Computed values

hybrid DFT (HSE06) gives Zn10S2TeSe7 [C2] (middle pair) a computed largest eigenvalue gap in the neighborhood of the Fermi level of 2.357 eV and a computed E$_{LUMO}$ − E$_{HOMO}$ of 2.357 eV.